First-principles data

4H-SiC in P63mc, B on C's site next to B on Si's site, 4H polytype, charge -1, spin 1/2, on the hexagonal site of Si and the quasi-cubic site of C, about Cs symmetry, nucleus: C with 1 B at 1.70 Å and 3 Si at 1.90 to 1.91 Å, 2.92 Å from the atom with the most spin, mean of 2 alike; PBEsol on HSE06 geometries; ¹³C isotropic hyperfine parameter a_iso: 9.91 MHz; b(¹³C) (where A∥ = a + 2b): 5.77 MHz; atomic spin population (Voronoi partitioning): 0.055 electrons
diamond (carbon), V_C-H_i associate, charge 0, spin 3/2, about C3v symmetry, nucleus: C with 4 C at 1.49 to 1.55 Å, 1.49 Å from the atom with the most spin, mean of 3 alike; PBEsol on HSE06 geometries (remark: a state with opposed spins is lower; not HSE06's ground state); ¹³C isotropic hyperfine parameter a_iso: -5.60 MHz; b(¹³C) (where A∥ = a + 2b): 1.05 MHz; atomic spin population (Voronoi partitioning): 0.015 electrons